crystal; space group; case; theory; density of states within about 0.4 eV of the Fermi energy [states/eV per atom]
rhombohedral TiNiAl5; No. 160; tantalum on the titanium site (Ta_Ti), 1-in-4 replacement; DFT-HSE06; 0.366